DFT results

## rhombohedral Ca₃Sr₂BaAs₆ in No. 155
PET-MAD-S 1.6+D3(BJ) (machine-learned potential) results
formation energy: -1.31 eV per atom

## tetragonal Pb₂BeMgP₄ in No. 82
PET-OMAD-S (machine-learned potential) results
formation energy: 0.00 eV per atom

## Ti2RuRh in Fm-3m
SG4 results
formation energy: -0.72 eV per atom

## IrPtCuGa in F-43m
PET-OMAD-S (machine-learned potential) results
formation energy: -0.31 eV per atom

## zinc-blende AlSb
RPA@r2SCAN results
formation energy: -0.33 eV per atom
expt.: formation enthalpy = -50.2 kJ/mol

## Mg2Hg3S5 in R-3m
PET-OMat-S (machine-learned potential) results
formation energy: -0.51 eV per atom

## monoclinic Cd₂Si₂P₃As in No. 5
GGA-PBEsol results
formation energy: -0.18 eV per atom

## Ta7In in Fm-3m
PET-MAD-S 1.6 (machine-learned potential) results
formation energy: 0.14 eV per atom

## hexagonal ScSH in No. 187
r²SCAN results
formation energy: -1.57 eV per atom

## monoclinic BiNa₅F₈ in No. 12
SOGGA11 results
remark: doubtful: it includes the strain energy of another functional's geometry
formation energy: -2.45 eV per atom

## CaCu2Se2 in P-3m1
GAM results
formation energy: -0.55 eV per atom

## orthorhombic TiZnO₃ in No. 36
WC results
remark: doubtful: it includes the strain energy of another functional's geometry
formation energy: -2.39 eV per atom
expt.: TiZnO3 (R-3): formation enthalpy = -309.1 kcal/mol (298 K)

## orthorhombic Bi₂Zr₂ZnMg in No. 74
PET-OMAD-S (machine-learned potential) results
formation energy: -0.32 eV per atom

## Cs2ThBr6 in P-3m1
r2SCAN+D4 results
formation energy: -2.27 eV per atom

## monoclinic Cu₂Ba₄Sb₃P in No. 8
r2SCAN+rVV10 results
formation energy: -0.91 eV per atom

## orthorhombic CdNa₂SiS₂Se₂ in No. 42
r²SCAN results
formation energy: -0.97 eV per atom